Computed values

We ran r2SCAN+rVV10 on the Co_3 cluster on α-cristobalite SiO2(101) (4.9 NH2/nm²) (most stable configuration found, no reaction with the surface) (remark: this method missed its lab check; may include a change of the surface itself; the surface is metastable, as it has a lower form; the flat form isn't level; the reference is hcp Co, though this method puts fcc lower) and found that its energy per atom above the bulk-metal reference is 2.76 eV.

We ran BEEF-vdW on rev-vdW-DF2 geometries on an ordered monolayer of the thiol C11H25NS (R-SH → RS* + ½ H2, R = 11-aminoundecyl) on pristine Ir(111) (remark: this kind of calculation missed its lab check) and found that its SAM packing density with the lowest energy per adsorbate (3.93 vs 4.49 vs 5.24) is 5.24 molecules/nm².

We ran r2SCAN meta-GGA on a Ga atom (bonded to 5 O; 3.68 Å from the defect) at an O vacancy holding one H (charge -1; as H on metal; the missing O was bonded to 3 Ga; nearest metals Ga at 1.8 Å, Ga at 1.8 Å, Ga at 2.0 Å, Ga at 3.3 Å and Ga at 3.6 Å) in amorphous In-Ga oxide (In:Ga = 1:5) (remark: not checked against measurements; a learned potential made the glass; metals trap two of the electrons, and in HSE06 such forms are almost never as stable as charge +1; without the cell's charged background, about 0.2 eV higher per unit of positive charge; with the core hole its sign may differ) and found that its initial-state Ga 1s core-level shift (CLS) from the mean Ga binding energy in the defect-free film is 0.26 eV and its initial-state Ga 1s core-level binding energy shift relative to the same atom in the defect-free structure is -0.15 eV.

When interstitial Mo in rhombohedral LaAlO3 (R-3c) is calculated with G0W0@r2SCAN + r2SCAN relaxation energies (remark: a lower state may be missing; less sure for a partly filled d or f shell; r2SCAN misplaces the host's 4f levels; a charge may not be stable; the host's gap may be too narrow; not converged with the cell's size; not checked against measurements), the E(−1/−2) - E_VBM is 5.69 eV.

We ran r2SCAN+rVV10 on a ferroelectric o-phase (Pca21) ZrO2 (001) layer between two grounded W (110) contacts (8 cation planes thick, bcc W strained to fit the film, abrupt single-domain model, polarization counted from cubic fluorite, with 1/2 O removed for each outermost cation at its top interface, polarized toward the top interface, at the interface that the polarization points toward) (remark: not checked against measurements; the film reconstructed here) and found that its N_contacts/A for O(film)–W(electrode) is 3.8 per nm², its shortest distance from a film oxygen atom to an electrode tungsten atom is 2.03 Å, its ⟨d⟩ of O(film)–W(electrode) contacts is 2.08 Å, its N_contacts/A for Zr(film)–W(electrode) is 30.0 per nm², its shortest distance from a film zirconium atom to an electrode tungsten atom is 2.74 Å and its ⟨d⟩ of Zr(film)–W(electrode) contacts is 3.24 Å.

We ran r2SCAN+rVV10 on GaN(10-10), with one NH2 on each top Ga and one H on each top N, after replacing 4.1 NH2 per nm² by Br (0.99 nm² cell) and found that its ⟨q_Bader⟩, added Br, CN_Ga = 1 is -0.59 e and its d(Br-Ga), mean for added Br bonded to 1 Ga is 2.372 Å.

We ran r2SCAN meta-GGA on an interstitial hydrogen atom in orthorhombic PbZrO3 (Pbam, No. 55) (remark: this charge state isn't settled) and found that its d_min(H–Pb), q = -3 is 2.04 Å.

When CH3CH(CH3)OH(ads) → CH3CH(CH2)OH(ads) + H(ads) on Ru(0001) at a F precoverage of 11.8 nm⁻² (simulation cell of 1.02 nm² in the surface plane) is calculated with r2SCAN+rVV10//rev-vdW-DF2 (remark: the same calculation in rev-vdW-DF2 missed its lab check on clean surfaces' barriers; the barrier may be too high, as the path starts above the reactants' lowest state), the energy barrier for the surface reaction from the adsorbed initial state is 1.39 eV and the ΔEa,app (covered − clean), with gas-phase reference states is 0.25 eV.

When tetragonal (P42/nmc) ZrO2 with uncompensated vacancies on 1.56% of the O sites (clamped to the polar phase's (111) plane at +2% biaxial strain, in its own lowest orientation, Zr32O63 cell) is calculated with HSE06 on r2SCAN+rVV10 geometries (remark: the same calculation in r2SCAN+rVV10 missed its lab check), the energy relative to the polar o-phase (Pca2_1) film is 21.7 meV per formula unit.

When an extra Ag atom in porous organosilicate glass (SiCOH) with two methyl groups to three Si (charge +2, Fermi level at the gap centre, ⟨lowest-energy site⟩ averaged over the simulation cells) is calculated with PBEsol on r2SCAN geometries (remark: not checked against measurements; the glass is a bond-switching model), the solution energy referenced to bulk Ag is 6.04 eV and the solution energy relative to a free Ag atom is 2.95 eV.

When an N atom (bonded to 4 Ga at 1.92 to 1.99 Å; 3.3 Å from the defect's centre; 3.5 Å into the GaN from the interface) at an N vacancy (charge -1; 4.4 Å into the GaN from the interface) in a stack of SiO2 on GaN(1-100) is calculated with PBEsol ΔSCF on HSE06 geometries (remark: atoms' shifts narrowly missed their lab check; one small model of the interface), the N 1s binding energy minus its average over interior sites of the GaN without the defect is -0.61 eV, the nitrogen 1s chemical shift excluding final-state screening, referred to the average photoemission line inside the GaN without the defect is -0.52 eV and the N 1s CLS, final-state term (zero at the mean line inside defect-free GaN) is -0.09 eV.

We ran r2SCAN meta-GGA on a Zn atom (bonded to 4 O; 3.67 Å from the defect) at an O vacancy with one H 3.8 Å away (charge -1; as H on metal; the missing O was bonded to 2 Ga and 1 Zn; the metals nearest to the vacant site are Zn at 1.7 Å, Ga at 1.8 Å, Zn at 2.1 Å, Zn at 2.4 Å and Zn at 2.8 Å) in amorphous gallium-zinc oxide (1:2 Ga:Zn) (remark: such values missed their lab check; a learned potential made the glass; metals trap two of the electrons, and in HSE06 such forms are almost never as stable as charge +1) and found that its QCC C_Q for Zn-67 is -21.2 MHz and its quadrupolar asymmetry parameter ηQ is 0.52.

When B on O's site in ZrSiO4 (I41/amd) is calculated with r2SCAN meta-GGA (remark: the spin is unsure), the number of unpaired electrons per defect of charge +5 is 0.0, the number of unpaired electrons per defect of charge +3 is 0.0, the number of unpaired electrons per defect of charge +2 is 1, the number of unpaired electrons per defect of charge +1 is 0.0, the number of unpaired electrons per defect of charge 0 is 1 and the number of unpaired electrons per defect of charge -1 is 2.

When a bilayer of SnSSe (S-Sn-Se from the bottom) on SnSe2 in AbC CaB stacking (sites lettered from the bottom, anions in capitals, strained to a common lattice) is calculated with HSE06-D3(BJ) on r2SCAN+rVV10 geometries (remark: not checked against measurements), the potential step (top vacuum minus bottom vacuum) is 336.4 mV.

We ran r2SCAN meta-GGA on an In atom (bonded to 6 O; 2.88 Å from the defect) at interstitial H (charge +1; as a hydroxyl; nearest metals Zn at 2.4 Å, Zn at 2.4 Å, Zn at 2.5 Å, Zn at 2.8 Å and Zn at 2.8 Å) in amorphous In-Zn oxide (In:Zn = 1:5) (remark: such values missed their lab check, which had only other elements; a learned potential made the glass) and found that its ¹¹⁵In nuclear quadrupole coupling constant (C_Q) is -147 MHz and its quadrupolar asymmetry parameter ηQ is 0.34.

When a surface Ta atom (bonded to 10 Ta, and to Si of the adsorbate; level with the adsorbate-free surface's top heavy atom) beside the adsorbed product of the step SiH4 → SiH3* + H* on pristine Ta(110) (surface coverage 0.81 nm⁻²) is calculated with r2SCAN ΔSCF on r2SCAN+rVV10 geometries (remark: its lab check passed, but had no case like this; the product may have lower forms), the BE(Ta 4f7/2) relative to the Fermi edge with single-line experimental calibration is 21.81 eV, the Ta 4f7/2 core-level shift with respect to the substrate line is 0.24 eV, the Ta 4f7/2 XPS shift due to initial-state effects, measured from the substrate's own peak is 0.31 eV and the ΔBE_final(Ta 4f7/2) vs. substrate peak is -0.07 eV.

When the F-43m GaAs host with aluminum incorporated at 1.56% of the gallium lattice positions (3.4×10²⁰ cm⁻³) (regularly spaced neutral dopants, constrained to the pristine r2SCAN cell, no SO coupling) is calculated with r2SCAN meta-GGA (remark: not checked against measurements), the Ω_cell × rms electron–dopant matrix element Mkk′ for k and k′ 0.96 Å⁻¹ apart at 0.43 eV from the band edge is 27 eV Å³.

We ran rev-vdW-DF2 on the reaction AlH(CH3)2* → AlH(CH3)* + CH3* on Al/Sc-terminated Al3Sc(111) precovered with 8.6 Br per nm² (1.16 nm² cell) (remark: this method missed its lab check on clean surfaces' barriers; an adsorbed state may be short-lived; no saddle, and the path may rise further) and found that its ΔE from the separately adsorbed products to the top of the proposed path is 1.14 eV.

When an unsupported 6-cation-layer HfO2 (100) slab cleaved from the antipolar Pbca phase (reference cell for hkl: 10.0 × 5.2 × 5.0 Å, adsorbate loading per face: 1 H2O per 26 Å²) is calculated with HSE06 on r2SCAN+rVV10 geometries (remark: not checked against measurements; the bare film is only metastable; sensitive to the arrangement of H), the ionisation energy change ΔIE from the bare film (bulk band-edge reference, two-face average) is -0.86 eV.

We ran PBEsol ΔSCF on HSE06 geometries on a Zr atom (bonded to 6 O at 1.94 to 2.64 Å; 2.1 Å from the defect's centre; 4.6 Å into the amorphous ZrO2 from the interface) at an O vacancy (charge +1; spin moment 1 μB; 5.7 Å into the amorphous ZrO2 from the interface) in a stack of amorphous ZrO2/amorphous Al2O3 heterostructure (remark: atoms' shifts narrowly missed their lab check; one small model of the interface) and found that its Zr 3d chemical shift due to initial-state effects, relative to the same atom in the defect-free system is 0.05 eV.

We ran r2SCAN on r2SCAN+rVV10 geometries on a surface Rh atom (bonded to 9 Rh, and to C of the adsorbate; 0.1 Å above the adsorbate-free surface's top heavy atom; one of 2 alike) beside the adsorbed product of the step Ni(CO)4 → Ni(CO)3* + CO* on bare Rh(111) (coverage 1.01 per nm²) (remark: the product may have lower forms) and found that its ground-state Bader charge of Rh is 0.05 e and its final-state Bader charge of Rh, including the core-hole charge is -0.08 e.

When cadmium on the germanium site in triclinic Ge4Se3S (P-1, No. 2) (an ordered alloy, on the 2i site with 1 S + 2 Se neighbours at a mean 2.53 Å, with chemical potentials relative to the elements of 0 eV for Cd and 0 eV for Ge) is calculated with r2SCAN+rVV10 with HSE06 band edges (remark: not checked against measurements), the defect formation energy at the valence band maximum (q = 0) is -0.44 eV and the defect formation enthalpy with the Fermi energy at midgap is -0.44 eV.

When the band of the bend of NH bonded to three Al (the 3rd highest in wavenumber of 3 such; 2 modes per cell) at the reacting site after the step N-H* + N-Hf(NH2)3* → (N)2Hf(NH2)2* + NH3 (earlier: HfCl4 binds at N-H and loses Cl as HCl, then NH3 replaces the grafted group's Cl with NH2, releasing HCl (three times)) on AlN(10-10) with all Al on-top sites singly occupied by NH2 and all N on-top sites by H (lateral cell size 0.9 nm²) is calculated with DFT (PBEsol) (remark: not checked against measurements; the product may have lower forms; rough, from few k-points), the IIR per cell (in-plane, x + y) is 400 km/mol.

When ruthenium on the silicon site in 3C-SiC (3C polytype, charge +1, spin 1/2, about D2d symmetry, nucleus: Si with 4 C at 1.88 to 1.89 Å, 6.17 Å from the atom with the most spin, mean of 4 alike) is calculated with DD-PBE0 on HSE06 geometries (remark: the isotropic part lacks core polarization), the A_iso(²⁹Si) is -1.76 MHz and the silicon-29 dipolar hyperfine coupling constant (A∥ − A_iso)/2 is -0.37 MHz.